Within HSE06, orthorhombic CsKC2 in Pnma is found to have a calculated Eg of 4.78 eV.

The (110) surface plane of cubic HfPtNiIn in F-43m (film 6.8 angstroms in thickness) was studied in HISS+SOC, where its calculated Eg equals 0.00 eV.

cubic PuGe3 in Pm-3m was studied in HISS (remark: not the ground state), where its calculated Eg equals 0.00 eV.

A slab model of the (100) surface of FeIrB (ca. 8 Å thick, in the ordered crystal's own setting, outermost Fe sites occupied by Ru) was studied in HSE06, where its calculated Eg equals 0.00 eV.

Within PBEsol, the (11-20) surface plane of rhombohedral RbCaCl3 in R3c (film 15.1 angstroms in thickness) is found to have a calculated Eg of 4.93 eV.

Within r2SCAN, the (110) surface of CaNiIn4 in Cmcm (4.2 Å film) is found to have a calculated Eg of 0.00 eV.

A (100) film of BaAg3In (about 8 Å thick, with Au for the outermost Ag) was studied in r2SCAN, where its calculated Eg equals 0.00 eV.

The (101) surface plane of tetragonal La2NiAl4Ge2 in I4/mmm (film 8.3 angstroms in thickness) was studied in HSE06, where its calculated Eg equals 0.00 eV.

Within HISS, MgPtIn in F-43m is found to have a calculated Eg of 0.00 eV.

tetragonal TiNbSb in P4/nmm was studied in optB86b-vdW, where its calculated Eg equals 0.00 eV.

monoclinic Sr3RuC4 in C2/m was studied in r2SCAN+SOC, where its calculated Eg equals 0.00 eV.

Within HSE06, monoclinic Na3AgAu2C6 in C2/m is found to have a calculated Eg of 2.07 eV.

A nanosheet of rhombohedral Po3Bi2 in R-3m (1 ML) was studied in HSEsol, where its calculated Eg equals 0.79 eV.

Within HSE06, the (100) surface of MgCd2Hg2S5 in Imm2 (8.2 Å film) is found to have a calculated Eg of 2.13 eV.

The (100) surface plane of orthorhombic Fe5B2 in Cmmm (film 5.8 angstroms in thickness) was studied in r2SCAN, where its calculated Eg equals 0.00 eV.

The (100) surface plane of orthorhombic Pd3Ag4 in Immm (film 7.0 angstroms in thickness) was studied in LDA, where its calculated Eg equals 0.00 eV.